Au5Mg4Sr (P4/mmm, tetragonal) / DFT (r2SCAN) / single-crystal elastic constant C11 91.9 GPa / single-crystal elastic constant C12 69.5 GPa / single-crystal elastic constant C13 66.5 GPa / single-crystal elastic constant C33 125 GPa / single-crystal elastic constant C44 37.8 GPa / single-crystal elastic constant C66 48.1 GPa
Al3Hf2Ni (P63/mmc, hexagonal) / DFT (r2SCAN) / reflectance at a wavelength of 450 nm 50 % / reflectance at a wavelength of 550 nm 52 % / reflectance at a wavelength of 633 nm 51 % / reflectance at a wavelength of 650 nm 51 %
Rb3Na3CrBr8 (C2/m) / r2SCAN+U+rVV10 / ΔE_hull 47 meV/atom / mass density 3.42 g/cc
ferrous molybdate (P21/c, monoclinic) / r2SCAN+U / iron 3d occupation number per atom 6.1 / band center ε_3d − E_VBM of occupied Fe states -3.43 eV / molybdenum 4d occupation number per atom 3.4 / band center ε_4d − E_VBM of occupied Mo states -5.60 eV / oxygen 2p occupation number per atom 4.9 / band center ε_2p − E_VBM of occupied O states -4.14 eV
Be8Ru3Ti (P3m1, trigonal) / DFT (r2SCAN) / ε″ (interband, 0.5 eV) 85 / ε″ (interband, 0.75 eV) 39 / ε″ (interband, 1 eV) 40 / ε″ (interband, 1.25 eV) 27 / ε″ (interband, 1.5 eV) 27 / ε″ (interband, 2 eV) 32
TaTiZn (Cmme, orthorhombic) / DFT (r2SCAN) / ε″ (interband, 3 eV) 17 / ε″ (interband, 5 eV) 8.4
Hf3RuIr2 (Cmmm) / DFT (r2SCAN) / ħω_p 5.32 eV / rms band velocity at the Fermi level 5.65 ×10⁵ m/s / ρλ 10.4 ×10⁻¹⁶ Ω m² / smallest intraband plasma frequency 4.01 eV / highest plasma frequency ω_p in any direction 5.89 eV / figure of merit ρλ along the optimal transport axis 8.61 ×10⁻¹⁶ Ω m²
LaSe2Y (R-3m, rhombohedral) / hybrid DFT (HSE06) / computed E_g 0.00 eV